Calculated properties

dichloro(tetramethylethylenediamine)cobalt adsorbed on bare Cu(111), 1.14 intact molecules per nm² / vdW-DF2 (remark: partly dissociated, with a bond stretched by over 18%; at best metastable, as a reacted form is lower in r2SCAN+rVV10) / shortest bond from adsorbate Co to surface Cu 2.62 Å